Calculated properties

* AlB3N3P (Cm), +2% biaxial strain in the (001) plane: GGA-PBEsol (remark: doubtful) mean electron mass 0.84 m_e
* BaMgTe4 (P21/c): LAK mean electron mass 0.46 m_e
* B6Sb5N (P31m): GGA-PBE mean electron mass 0.32 m_e
* 14H-carborundum (P3m1): GGA-PBEsol (remark: doubtful: the k-points may have missed a band edge, or a crossing of bands) mean electron mass 0.47 m_e; vs experiment: SiC (α, P63mc): electron mass 0.6 m_e (averaged effective mass)
* MgCo2O4 (Pmmn), -3.6% biaxial strain in the (100) plane: r²SCAN+rVV10 mean electron mass 1.20 m_e
* cubic lead hafnium oxide: AM05 mean electron mass 0.27 m_e
* In5GaSe6, 2D form, in-plane strain: +1.5%, biaxial: GLLB-SC mean electron mass 0.19 m_e
* tin(IV) oxide (SnO2) (P3221): revPBE mean electron mass 0.40 m_e; vs experiment: SnO2 (P42/mnm): electron mass 0.3 m_e (density-of-states)
* B6N5As (P-6m2): rev-vdW-DF2 mean electron mass 0.09 m_e
* MgBiVO5 (P21/c): GGA-PBEsol (remark: doubtful) mean electron mass 3.32 m_e
* β-trisilicon tetranitride: GFN1-xTB (tight binding) mean electron mass 1.25 m_e; vs experiment: Si3N4 (amorphous): electron mass 0.5 m_e (film, approximate value)
* Al4SiO8 (C2/m), 1.5 GPa: revTPSS mean electron mass 0.39 m_e
* 2H-tungsten(IV) sulfide: rVV10 mean electron mass 0.56 m_e
* CsRbPdIBr5 (Imm2): r²SCAN (remark: doubtful) mean electron mass 0.49 m_e
* aluminium nitride (AlN) (F-43m), at the lattice parameters of GaN: DFT-LDA mean electron mass 0.37 m_e
* HfSnO4 (P-3m1): optB88-vdW mean electron mass 0.43 m_e